Calculated properties

## Sc2O3 (space group P-3m1), +3.6% uniaxial strain along [11-20], other dimensions held
PBEsol results
total energy per atom referenced to zero strain: 11.56 meV/atom
axial stress under uniaxial loading (tensile positive): 9.645 GPa

## CdZnGa4O8 (space group F-43m), at 10 GPa
PBEsol+D3 results
calculated Eg^dir: 2.234 eV